HSE06 hybrid DFT run on Cd4Hg2S4TeSe [P1], +1.5% biaxial strain in the (001) plane finished: calculated energy gap = 1.11 eV
N12 run on Cs₂SeS₂ [Cmc2₁] (remark: doubtful: it includes the strain energy of another functional's geometry) finished: ΔEf = -0.75 eV atom⁻¹